We ran DFT (r2SCAN) on Li1 N3 Si2 (space group No. 36) and found that its shallow-donor binding energy in the hydrogenic effective-mass approximation is 223.55 meV, its donor Bohr radius is 3.9 Å and its total (electronic + ionic) dielectric constant ε0 for screening of a point charge is 8.4.
When threefold vacancy beside La in HfO2 at Δμ(O) = −4.5 eV is calculated with VASP (HSE06 single points, Freysoldt) (remark: Fermi level 2 eV below the conduction edge), the E^f is 2.72 eV.
We ran HSE06 with charged-cell correction on aluminum-doped 4H-SiC with a doping concentration of 10^19.95 cm⁻³, grown at 2200 °C, an anion share of 1 and a hydrogen pressure of 10^−1 bar (remark: hydrogen from H2 or its compound with the anion, whichever gives it the lower chemical potential) and found that its acceptor ionization energy EA is 0.213 eV.
When Ir4 Sn4 Sr3 (110) (space group No. 217) (alternate slab termination) is calculated with DFT-PBE, the E_surf is 1.01 J/m^2.
We ran DFT-PBEsol on Ca4P6N12Te (space group I-43m) and found that its average volume per atom is 14.7 Å³ per atom.
We ran DFT (r2SCAN) on Cs2 O3 P1 (space group No. 12) and found that its self-trapping energy of the hole polaron is 1.08 eV and its position of the hole polaron level relative to the valence band edge is 2.49 eV.
When a neutral vacant oxygen site in Cu12 La7 O36 Sr5 (space group No. 5) is calculated with DFT (r2SCAN), the net moment change per monovacancy (ΔM_vac) is 0.00 Bohr magnetons.
When P1 Pr3 Pt2 (space group No. 65) is calculated with DFT (r2SCAN), the heat of formation is -1.32 eV/atom.